Simulation summary

Crystal	Space group	System	Method	r_min(Ta–P), charge state q = +2 [Å]	Displacement of Ta from the lattice site in charge state +2 [Å]	r_min(Ta–P), charge state q = +1 [Å]	Displacement of Ta from the lattice site in charge state +1 [Å]	r_min(Ta–P), charge state q = 0 [Å]	Displacement of Ta from the lattice site in charge state 0 [Å]
InAl3P4	P-43m	Ta dopant on an In site (Ta_In), chemically ordered alloy	r²SCAN	2.42	0.02	2.45	0.01	2.47	0.00